DFT results

Task: estimate the DFT-PBEsol result for a (010)-oriented slab of BaIr₂Sn₂ (about 12 Å thick (on the ordered crystal's own axes), with Ge for the outermost Sn).
Answer: ⟨d_NN⟩ 2.653 Å, z_max − z_min of the atomic positions 9.597 Å and shortest interatomic distance between a substituted site and the remainder of the film 2.330 Å

Task: estimate the DFT (r2SCAN) result for a neutral vacancy on the B sublattice (site 3 of 5) in AlB₅P₄As₂ [P3m1] (36-atom cell).
Answer: average outward breathing displacement of the defect's nearest neighbours 0.109 Å and max. displacement of host atoms 0.191 Å

Task: estimate the DFT-PBEsol result for Sc₂NiIn [P4/mmm].
Answer: bulk modulus K 92 GPa

Task: estimate the DFT (r2SCAN) result for an As-for-Te substitution (site 3 of 3) in Ag₂SnTe₃ [Cc] (1 in 18).
Answer: ΔE_sub 0.99 eV

Q: What does mBEEF give for a Cs₂PbF₆(112̄0) slab [P3̄m1] (12.8 Å film)?
A: The calculated minimum direct band gap is 4.203 eV.

Q: What does DFT (r2SCAN) give for a Co-for-Ir substitution in Ti₆IrBi [Pm3̄] (1 in 4)?
A: The length of lattice vector a is 5.125 Å, the ⟨d⟩ from the doped site to its 12 NNs is 2.814 Å and the relative change in volume per atom is -0.540 %.

Task: estimate the HISS result for a Cs₃K₂AuAs₂(112̄0) slab [R3̄m] (6.0 Å film) (remark: doubtful: the result may have an error that comes from the set-up or the analysis).
Answer: E_vac − E_CBM 1.11 eV

Task: estimate the MACE-MPA-0 (machine-learned potential) result for Ti₅MoN₆ [I4/mmm].
Answer: volume per atom 11.7 Å³ per atom

Task: estimate the r²SCAN+rVV10 result for ZrTiTeSe₂S [P2/m] (remark: doubtful: it includes the strain energy of another functional's geometry).
Answer: ΔH_mix relative to ZrTiSe₂S₂ (P2/m) and ZrTiTe₂Se₂ (P2/m) 11.09 meV/atom

Task: estimate the hybrid DFT (HSE06) result for Li₂UN₂ [P3̄m1] (remark: doubtful: it includes the strain energy of another functional's geometry).
Answer: ΔE_f -1.12 eV per atom

Q: What does r²SCAN+D3(BJ) give for a neutral Te-on-Nb antisite in NbTe5 [Cmcm] (36-atom cell, Nb-rich)?
A: The energy of formation is 3.47 eV.

Task: estimate the hybrid DFT (HSE06) result for a Mg₂AgInSe₄(010) slab [Cm] (8.5 Å film).
Answer: ionization potential 6.20 eV

Task: estimate the DFT (r2SCAN) result for neutral interstitial B in BaNi₂Ga₂ [I4/mmm] (25-atom cell, from the pure elements).
Answer: energy of formation -0.21 eV

Q: What does DFT-PBEsol give for Ag substituting for Au (next to 6 Au and 6 Pd) in Pd2Au7 [P-31m] (1 in 21)?
A: The ΔE_sub is 0.00 eV.

Q: What does mBEEF give for a Tl-for-Hg substitution in Mg₃HgZn₂Te₆ [P3m1] (1 in 4) (remark: doubtful: it includes the strain energy of another functional's geometry)?
A: The ΔE_sub is 0.68 eV.

Task: estimate the DFT (LDA) result for a RuIrCuAl(110) slab [P4mm] (6.1 Å film) (remark: doubtful: it includes the strain energy of another functional's geometry).
Answer: surface energy per unit area 2.72 J/m2

Q: What does DFT-PBEsol give for Fe₂CoNi₃ [P3̄m1]?
A: The length of lattice vector a is 2.461 Å, the unit cell dimension c is 12.16 Å, the crystal density is 9.024 g/cm^3, the ⟨d_NN⟩ is 2.460 Å and the min. internuclear distance is 2.460 Å.

Task: estimate the rMS-RPBEl result for MgNiSi [Pnma].
Answer: average DOS within approximately ±0.4 eV of the Fermi level 0.354 states/eV per atom

Q: What does DFT (r2SCAN) give for β-KBH₄?
A: The calculated energy gap is 6.55 eV.

Task: estimate the DFT-PBEsol result for MgCdZnSe₂S [C2].
Answer: static dielectric constant 9.2

Task: estimate the DFT-PBEsol result for Mg₂SiGeP₂As₂ [C2].
Answer: harmonic mean of the directional hole effective masses 0.269 m₀ and ΔH_mix relative to MgSiPAs (I212121) and MgGePAs (I212121) -0.429 meV/atom

Task: estimate the LAK result for a Si(311) slab (13.1 Å film, hydrogen-capped).
Answer: E_vac − E_CBM 3.50 eV

Q: What does hybrid DFT (HSE06) give for a Ca₆Pt₅Au(001) slab [Immm] (22.0 Å film)?
A: The calculated energy gap is 0.00 eV.

Q: What does SCAN give for the (100) surface of Li2SrAsH [Cmcm] (8.4 Å film)?
A: The ionization potential is 3.90 eV.

Task: estimate the hybrid DFT (HSE06) result for a Si-for-Al substitution (site 1 of 2) in GaAl₃As₄ [I4̄2m] (1 in 15) (remark: doubtful: it includes the strain energy of another functional's geometry).
Answer: ΔE_sub 2.39 eV

Q: What does BEEF-vdW give for a CoPt(112̄0) slab [R3m] (4.0 Å film)?
A: The average DOS within approximately ±0.2 eV of the Fermi level is 1.332 states/eV per atom, the spin polarisation in the vicinity of the Fermi level is -63.95 % and the largest single-site spin moment (m_max) is 2.066 Bohr magnetons.

Task: estimate the DFT (r2SCAN) result for neutral antisite In on the Nb sublattice in NbFe₂In [Fm3̄m] (32-atom cell).
Answer: average DOS within approximately ±0.4 eV of the Fermi level 0.666 states/eV per atom

Q: What does DFT (r2SCAN) give for a LaPtGa₃(100) slab [I4mm] (10.8 Å film)?
A: The surface energy per unit area is 1.21 J/m2.

Task: estimate the DFT (r2SCAN) result for a Pd-for-Ir substitution (13-fold site) in Ti₂Ir₆B [P4/mmm] (1 in 24).
Answer: ΔE_sub 0.45 eV

Task: estimate the hybrid DFT (HSE06) result for Pb₆STe₅ [C2/m].
Answer: length of lattice vector a 23.58 Å, b-axis length 4.542 Å, unit cell dimension c 7.867 Å, crystal density 7.999 g/cm^3, ⟨d_NN⟩ 3.160 Å and β (conventional cell) 109.5 °

Task: estimate the hybrid DFT (HSE06) result for the (10-10) surface of LaPt2Ga [P63/mmc] (15.2 Å film) (remark: doubtful: it includes the strain energy of another functional's geometry).
Answer: surface energy per unit area 1.60 J/m2

Task: estimate the DFT (r2SCAN) result for Pd substituting for Cu in Mg3Y3Cu2Zn [P31m] (1 in 6).
Answer: length of lattice vector a 7.504 Å, unit cell dimension c 4.017 Å, ⟨d⟩ from the doped site to its 9 NNs 2.971 Å and relative change in volume per atom 0.133 %